DFT results

Q: What does r²SCAN give for silicon carbide (SiC) (P-6m2, #187) (remark: doubtful: it includes the strain energy of another functional's geometry)?
A: The energy relative to the P3m1 structure is 1455 meV/atom.